Simulation summary

r2SCANh predicts that CuZn7Ge8O23F [Pm] (no spin) has a heat of formation of -1.65 eV per atom.
r2SCAN+rVV10 gives CdAlSbTe [Pmn21] a heat of formation of -0.37 eV per atom.
r2SCAN+rVV10 predicts that Li8Cd4InSn2SbTe16 [P-4] has a heat of formation of -0.62 eV per atom.
PBEsol gives Ir4GaGe3 [Pm, #6] a heat of formation of -0.30 eV per atom.
r2SCAN gives Pt2In2Al [P-3m1, #164] a heat of formation of -0.73 eV per atom.
r2SCAN gives Co3GeAs2 [Pnma, #62] a heat of formation of -0.18 eV per atom.
r2SCAN predicts that GaAl4P5 [P21] has a heat of formation of -0.69 eV per atom.
r2SCAN+rVV10 gives Sr2BiRhO5 [Pnma, #62] a heat of formation of -2.01 eV per atom.